surface reaction CH3C(O)CHC(CH2)O(ads) + O(ads) → CH2C(O)CHC(CH2)O(ads) + OH(ads) on Mo(321) by harmonic transition-state theory on rev-vdW-DF2 (remark: this method missed its lab check on barriers) => log10 k_fwd (s⁻¹ per site, unit coverages) at 200 °C -1.4, log10 k_fwd (s⁻¹ per site, unit coverages) at 300 °C 1.1, log10 k_fwd (s⁻¹ per site, unit coverages) at 400 °C 2.8, log10 of the backward rate constant in site⁻¹ s⁻¹ at 300 °C and unit coverages 4.4
the reaction CH2CCHCH* → CH2CCHC* + H* on Ir(111) by harmonic transition-state theory on optB88-vdW//rev-vdW-DF2 (remark: the same calculation in rev-vdW-DF2 missed its lab check on barriers) => log10 kf(200 °C) in s⁻¹ 8.2, log10 kf(300 °C) in s⁻¹ 9.0, log10 kf(400 °C) in s⁻¹ 9.6, log10 of the backward rate constant in site⁻¹ s⁻¹ at 300 °C and unit coverages 8.5